{"compound": "dissociative electron attachment to gas-phase InCl₃(AsH₃) yielding Cl⁻ and InCl₂(AsH₃)", "method": "r2SCAN-D4//ωB97X-D3(BJ)", "remark": "not checked against measurements", "0 K thermochemical limit for the reaction [eV]": 0.24}
{"compound": "IrO⁺ formation from gas-phase IrOCl (e⁻ + IrOCl → IrO⁺ + Cl + 2e⁻)", "method": "CCSD(T)//ωB97X-D3(BJ)", "remark": "not checked against measurements; some of this molecule's thresholds have a large triples correction; spin-contaminated", "0 K thermochemical limit for the reaction [eV]": 13.59}
{"compound": "gas-phase dissociative electron attachment e⁻ + SnMe3(O2CH) → SnMe2(O2CH) + CH3⁻", "method": "B2GP-PLYP-D3(BJ)//ωB97X-D3(BJ)", "remark": "not checked against measurements", "0 K thermochemical limit for the reaction [eV]": 2.98}
{"compound": "the gas-phase ion-pair formation e⁻ + CF2ICF2I → CF2ICF2⁺ + I⁻ + e⁻", "system": "parent molecule: tetrafluoro-1,2-diiodoethane", "method": "ωB97M-V//ωB97X-D3(BJ)", "remark": "not checked against measurements", "0 K thermochemical limit for the reaction [eV]": 7.66}